Simulation summary

harmonic phonons (r²SCAN+U, with PBEsol+U's Born charges) gives Mg3FeO4 in C2/m, no. 12 (element: Mg) a r2SCAN+U rms vibrational amplitude of Mg per Cartesian direction at 0 K of 0.0474 Å and a r2SCAN+U rms vibrational amplitude of Mg per Cartesian direction at 298 K of 0.065 Å.